Computed values

Task: estimate the r²SCAN+U result for rhombohedral CrCuF6 [R-3, rhombohedral] (600 K).
Answer: phonon frequency below which 50% of the heat is carried 92 cm⁻¹ and phonon frequency below which 90% of the heat is carried 222 cm⁻¹

Q: What does r²SCAN+rVV10 give for the 197Au Mössbauer parameters of tetragonal AuCl [P4_2/ncm, tetragonal]?
A: The nuclear quadrupole splitting of Au is -2.90 mm/s, the EFG tensor eigenvalue Vzz for Au is -26.6 ×10²¹ V/m² and the asymmetry parameter η of the Au EFG tensor is 0.40.

Q: What does r²SCAN with HSE06 band edges give for a Cl_{O} center in wolframite-type MgO4W (Wyckoff position 4g (0.28, 0.39, 0.06), chemical potential limit giving the lowest defect formation energy) (remark: further charges may be stable)?
A: The formation energy for EF in the middle of the band gap is 0.81 eV.

Task: estimate the hybrid DFT (HSE06) result for Y vacancy in YNiSb [F-43m].
Answer: (0/1-) charge transition level above the VBM 0.28 eV and (0/1-) charge transition level below the CBM 0.16 eV